{"compound": "monoclinic HfO2(-111), starting from the bare surface, with 2 F put in place of O at 5.3 per nm²", "system": "recoil ejection of HfF from the surface, HfF given 20.54 eV along the outward surface normal as one unit, bound by 3 Hf-O and 4 Hf-F bonds, Hf 1.86 Å beneath the top atom, 1.31 nm² cell, T = 0 K, one MD run, leaving fragment counted as the kicked atoms and any ligands that stayed on them, without those that detached", "method": "r²SCAN molecular dynamics", "remark": "may be off, as the trajectory didn't conserve energy well", "rise of the departing fragment (at 13.13 fs) [Å]": 0.58, "rise of the departing fragment (at 23.66 fs) [Å]": 1.03, "rise of the departing fragment (at 37.04 fs) [Å]": 1.55, "rise of the departing fragment (at 51.36 fs) [Å]": 2.04, "rise of the departing fragment (at 68.49 fs) [Å]": 2.53, "rise of the departing fragment (at 88.5 fs) [Å]": 3.02}